Calculated properties

Crystal  Symmetry  System  Functional  Remark  Dipole moment per step-edge period μ_step (positive for a work function decrease) [D]
Rh  Fm-3m  step along [001] on the (110) surface, unreconstructed, one layer high, from the vicinal (320) surface with terraces 6.7 Å wide  RPBE on rescaled PBEsol geometries  rough, as it depends on the slab's thickness; such dipoles came out smaller than the few measured ones  0.012
wolfram (W)  Im3̄m, no. 229  step running along the [010] direction on the (100) facet, obtained from the unreconstructed stepped (701) surface with single-layer steps and 11.1 Å terraces  r2SCAN+rVV10 on rescaled PBEsol geometries  rough, as it depends on the slab's thickness; such dipoles came out smaller than the few measured ones  0.031